Calculated properties

crystal, space group, case, functional, remark, result
gaseous ZrCpH, -, name: (cyclopentadienyl)hydridozirconium, ωB97M-V without VV10//ωB97X-D3(BJ), -, total dipole moment 2.71 D
"amorphous TiO₂ with 4.1 OH per nm², carrying the product of O-H* + MoO₂Cl₂ → O-MoO₂Cl* + HCl", -, "reaction MoO2Cl* + H2 → MoHO2* + HCl, surface cell area 1.46 nm², p = 10 Pa", transition-state theory on optB88-vdW//r2SCAN+rVV10, not checked against measurements; one patch of a glass that a learned potential made; the precursor's own reaction is doubtful, "log10 of the net rate per site in s⁻¹ at 150 °C, for this reaction in the absence of competing ones -12.9; log10 of the net rate per site in s⁻¹ at 250 °C, for this reaction in the absence of competing ones -10.0; log10 of the net rate per site in s⁻¹ at 350 °C, for this reaction in the absence of competing ones -8.0; log10 of the net rate per site in s⁻¹ at 450 °C, for this reaction in the absence of competing ones -6.6"
AlH₂(N(CH₃)₃)(ads) → AlH(N(CH₃)₃)(ads) + H(ads) on Ru(0001), -, -, RPBE//rev-vdW-DF2, -, activation barrier relative to the adsorbed reactant 0.11 eV
zinc blende BP, F4̄3m, "C substitutional on P (C_P), optimal growth conditions for doping, C at 0 eV and P at -0.7 eV on a chemical-potential scale where the pure elements are 0", r2SCAN with HSE06 band edges + a hydrogenic model with r2SCAN's band mass, not checked against measurements, "defect formation energy ΔH_D,q (q = 0, E_F = E_V) 2.36 eV"
amorphous SiO2 with 4.1 OH per nm², -, "band of the O-H stretch of hydrogen-bonded OH bonded to Si (the higher in wavenumber of 2 such; one mode per cell) at the reacting site before the step O-H* + Hf(NEtMe)4 → O-Hf(NEtMe)3* + HNEtMe, 1.5 nm² cell", r2SCAN+rVV10, "such values missed their lab check in r2SCAN+rVV10; one small patch, and a learned potential made the glass; rough for a hydrogen-bonded group", anharmonic wavenumber ν̃_anh (Morse approximation) 3388 cm⁻¹
HF-induced splitting of Si(SiH₃)₂(OH)-GeH₃ (SiGe model cluster) at its Si–Ge bond under aqueous conditions, -, "with 3 extra explicit water molecules and 1 M etchant, via an associative route", ωB97M-V/SMD//B3LYP-D4, this method missed its lab check; ωB97M-V's barriers for Ge and SiGe are far above those from measured etch rates, "ΔG‡(25 °C, largest rise from reactants or any earlier minimum) 73.2 kJ mol⁻¹; common logarithm of the transition-state theory (TST) rate per bond per second in 1 molar etchant at 25 °C 0.0; log k_2 (Eyring, per bond, k_2 in M⁻¹ s⁻¹, 25 °C, infinite dilution) 0.0"
N on O's site in amorphous InGaZnO4 of low density (5.24 g/cm³), -, "at an O site originally bonded to Ga at 1.91 Å, Zn at 1.95 Å, In at 2.17 Å", HISS, "a learned potential made the glass; not checked against measurements, and a related check on crystals missed; one site in one model", reaction energy ΔE for V_O (charge 0) + ½N₂ → filled site (charge -1) with E_F at the conduction band minimum (negative if favourable) -1.00 eV; reaction energy ΔE for V_O (charge +2) + ½N₂ → filled site (charge -1) with E_F at the conduction band minimum (negative if favourable) -2.56 eV
"HF-covered hydroxylated monoclinic HfO₂(1̄11) (terminal OH 2.3 nm⁻², bridging OH 2.3 nm⁻², HF 0.8 nm⁻²)", -, "removal of one surface atom as H2O(g), surface unit cell of 1.31 nm²", HSE06//r2SCAN+rVV10, not checked against measurements; an upper bound, "energy required for removal at the least strongly held site found, any ligands being taken from the surface 1.18 eV"
orthorhombic HfSi₂, Cmcm, "C substitutional on Si (C_Si), Si (4c), 1NN: Si, 2.39 Å", LAK + defect scattering theory, not checked against measurements, "average residual resistivity per at.% over crystal directions, dilute limit 9.34 μΩ cm per at.%"
a-Al₂O₃ with an OH site density of 7.2 sites/nm², -, "reaction O-[C4H12NSi]* + Ru(EtCp)2 → O-Ru(EtCp)* + [C4H12NSi]EtCp (Ru(EtCp)2 = bis(ethylcyclopentadienyl)ruthenium) at a full inhibitor layer of bis(dimethylamino)dimethylsilane (bound by SiMe2(NMe2)2 + H* → SiC4H12N* + C2H7N; 1.8 per nm²), less one molecule per cell,, surface cell area 1.11 nm², p = 10 Pa", transition-state theory on ωB97M-V//r2SCAN+rVV10, "not checked against measurements; a higher saddle may lie on the way; from a constrained structure, not a true saddle; one patch of a glass that a learned potential made; the slab has a lower form; with estimated vibrations", "log10 of the net rate per site in s⁻¹ at 150 °C, for this reaction in the absence of competing ones -44.3; log10 of the net rate per site in s⁻¹ at 250 °C, for this reaction in the absence of competing ones -34.8; log10 of the net rate per site in s⁻¹ at 350 °C, for this reaction in the absence of competing ones -28.7"
cubic Mo₃Si, Pm3̄n, "jump of one matrix molybdenum atom into an adjacent vacant molybdenum site, jump distance 2.99 Å, fractional displacement (0.5, 0.25, -0.25)", r2SCAN, not checked against measurements, migration barrier 3.27 eV
gaseous Hf(OMe)3, -, name: trimethoxohafnium, PBE0-D3(BJ)//ωB97X-D3(BJ), not checked against measurements, IE_v 6.28 eV; AIE 5.97 eV; E(neutral) − E(anion) with both at the neutral equilibrium geometry 0.24 eV; EA (adiabatic) 0.29 eV; vertical detachment energy of the anion 0.31 eV